First-principles data

Mn on the Sc site at the coincidence interface between Al3Sc(111) and O-terminated α-quartz SiO2(0001), one solute atom per 0.87 nm², matched at 3:4 surface cells, rotated by 30°, SiO2 strained by 1.7% and 1.7%
functional: r2SCAN
remark: not checked against measurements; an idealized interface, with no sites tried inside the SiO2; the partner has distorted; a lower structure may exist; the conductor would break within itself first; the fracture surfaces are metastable; the bare oxygen-rich face may have a lower form
bulk-to-free-surface segregation energy of a substitutional solute, bulk Al3Sc to Al3Sc fracture surface (negative ⇒ segregation favoured): -0.96 eV